At the PBE level, RhTi in P4/mmm, #123 (+1.2% biaxial strain parallel to (001)) shows a theoretical VBM–CBM gap of 0.00 eV. As measured, unstrained RhTi (phase not stated) has a band gap of 0 eV (a metal, no gap).
At the PBEsol level, SnSi3O8 in Pmmm, #47 shows a theoretical VBM–CBM gap of 3.04 eV.